formula & space group & case & theory & absorption edge at α = 10 μm⁻¹ [eV] & R(589 nm) [%] & refractive index at 589 nm & optical constant k at λ = 589 nm & refractive index at 193 nm & optical constant k at λ = 193 nm \\
\hline
PbGe3Te4 & R3m & at a pressure of 2 GPa & HSE06 hybrid DFT & 1.313 & 59.22 & 5.237 & 3.531 & 1.406 & 2.228 \\